CsH₂PO₃S (space group Cm)
functional: GGA-PBEsol
computed smallest direct gap: 4.562 eV